DFT results

| Compound | Symmetry | Functional | Result |
|---|---|---|---|
| LuNpPO | #26 | r2SCAN | 5f-projected electron count per Np site in the occupied bands 4.1; band center ε_5f − EF of occupied Np states -1.00 eV; 3p-projected electron count per P site in the occupied bands 3.8; band center ε_3p − EF of occupied P states -2.91 eV; 2p-projected electron count per O site in the occupied bands 4.8; band center ε_2p − EF of occupied O states -6.16 eV |
| Cs₆InP₃ | #11 | r²SCAN+rVV10 | 5p-projected electron count per Cs site in the occupied bands 5.9; occupied Cs 5p band center relative to the valence band maximum -9.70 eV; 5s-projected electron count per In site in the occupied bands 1.1; occupied In 5s band center relative to the valence band maximum -5.41 eV; 5p-projected electron count per In site in the occupied bands 2.0; 3p-projected electron count per P site in the occupied bands 4.5 |
| IrPtGa₂ | #123 | r2SCAN | 4p-projected electron count per Ga site in the occupied bands 2.2; band center ε_4p − EF of occupied Ga states -5.35 eV |
| Na₂Co(CO₃)(SO₄) | #4 | r²SCAN+U | 2p-projected electron count per O site in the occupied bands 4.9; occupied O 2p band center relative to the valence band maximum -3.98 eV |